Simulation summary

We ran GGA-PBEsol on Rb$_{2}$Na$_{2}$HgAs$_{2}$ [R$\bar{3}$m, no. 166] (remark: doubtful: two programs disagree under PBEsol) and found that its Poisson's ratio from the Hill-averaged bulk and shear moduli is 0.364, its transverse elastic wave velocity in the polycrystal is 1.135 km s⁻¹ and its Debye temperature Θ$_{D}$ from the average sound velocity is 116.3 K.

When Mo$_{2}$SSe$_{2}$Te [P3m1, no. 156] is calculated with rVV10, the formation energy from the elements is -0.37 eV per atom.

When BaSrAlNbO$_{6}$ [F$\bar{4}$3m, no. 216] is calculated with GGA-PBEsol, the V/N is 12.1 Å3/atom.

When HfZrSc$_{2}$Ga$_{4}$Sb$_{4}$ [I4mm, no. 107] is calculated with GGA-PBEsol, the C$_{33}$ is 121.5 GPa, the C$_{44}$ is 15.51 GPa, the highest zone-center phonon frequency of the computed cell is 256.4 cm^-1, the energy of mixing ΔE$_{mix}$ (reference states: HfSc$_{3}$Ga$_{4}$Sb$_{4}$ and HfZr$_{3}$Ga$_{4}$Sb$_{4}$, both in space group I4mm) is 16.51 meV atom⁻¹, the Poisson's ratio from the Hill-averaged bulk and shear moduli is 0.332 and the polycrystalline longitudinal sound velocity is 4.064 km s⁻¹.

When InSiS$_{3}$ [P$\bar{3}$1m, no. 162] is calculated with LDA, the formation energy from the elements is -0.69 eV per atom.

When Cs$_{3}$RbAu$_{2}$Sb$_{2}$ [Pm, no. 6] is calculated with MACE-MPA-0 (machine-learned potential) (remark: without LO-TO splitting), the maximum zone-center phonon frequency (no LO-TO splitting) is 175 cm^-1.

We ran r²SCAN on CaScGe2 [Amm2] (on the lattice of YScGe2) and found that its electron-phonon resistivity at 300 K is 48.8 μΩ-cm.

We ran HSE12s on FeB [Cmcm] and found that its theoretical bandgap is 0.00 eV. Experimentally, FeB (Pnma) has a band gap of 0 eV (a metal, no gap).